crystal & space group & functional & result & measured \\
\hline
YAlO3 & Pnma & a learned potential, quasi-harmonic to first order, on a structure that the potential relaxed and DFT didn't & axial thermal expansivity (1/c)(dc/dT) at 300 K from an ML potential 8.9 ×10⁻⁶ K⁻¹ & linear thermal expansion coefficient = 9 10⁻⁶/K (perovskite, single crystal) \\
cubic Cd1 Ni1 & Fd$\bar{3}$m, cubic & DFT-r2SCAN & net spin moment 0.23 μB/atom & - \\
cubic In1 Li1 Mg1 Ni1 & F$\bar{4}$3m, cubic & the RPA on the volume (on r²SCAN's orbitals) & V$_{0}$ (RPA) 15.69 Å^3/atom & - \\
LaGdO2 & I41/amd & DFT-r2SCAN & formation energy per atom -2.98 eV per atom & - \\